Calculated properties

PBE gives alpha-aluminum orthoarsenate a conduction-band effective mass of 0.52 mₑ.
PBE predicts that ScGaZnO4 (space group R3m, #160) (-4.5% axial strain in the [11-20] direction) has a conduction-band effective mass of 0.33 mₑ.
PW91 predicts that Cu2InGaO4 (space group P-3m1, #164) (at 3 gigapascals) has a conduction-band effective mass of 0.47 mₑ.
r²SCAN gives zirconium orthogermanate (space group P-4m2, #115) a conduction-band effective mass of 0.30 mₑ.
PBE+D3(BJ) gives CaMgCd2Cl8 (space group P2/m) (+1.12% shear strain between [010] and [100]) a conduction-band effective mass of 0.47 mₑ.
PBE gives Na2CdSnO4 (space group P-6m2, #187) a conduction-band effective mass of 0.14 mₑ.
PBEsol+U predicts that cadmium metatitanate (space group Imma, #74) (lattice parameters set to ZnTiO3 values) has a conduction-band effective mass of 0.79 mₑ.
PBE gives hafnium(IV) silicate (space group I-4m2, #119) (remark: doubtful) a conduction-band effective mass of 1.13 mₑ.
GLLB-SC predicts that Sr2HfSnO6 (space group P4/mmm, #123) has a conduction-band effective mass of 0.37 mₑ.
PBE gives HfZr2O6 (space group C2, #5) (-3% [001] uniaxial strain, lateral dimensions fixed) a conduction-band effective mass of 0.63 mₑ.
PBE gives HfZr3O8 (space group Pmm2) (+1% biaxial strain in the (001) plane) a conduction-band effective mass of 0.83 mₑ.
r²SCAN gives Na2H6SeSO10 (space group P1, #1) a conduction-band effective mass of 0.80 mₑ.
r²SCAN gives KCu2NbSe4 (space group Ama2) (-2.4% biaxial strain in the (001) plane) (remark: doubtful) a conduction-band effective mass of 2.00 mₑ.
r2SCAN+D3(BJ) gives GaBP2 (space group R3m, #160) (-1.6% (0001) biaxial strain) a conduction-band effective mass of 0.31 mₑ.
optB88-vdW gives ordered Hf0.25Ti0.75O2 (space group C2/m, #12) (shear strain of +1.5% between the [100] and [010] directions) (remark: doubtful) a conduction-band effective mass of 0.94 mₑ.
optB88-vdW gives hexagonal GST225 (remark: doubtful: the k-points may have missed a band edge, or a crossing of bands) a conduction-band effective mass of 0.13 mₑ.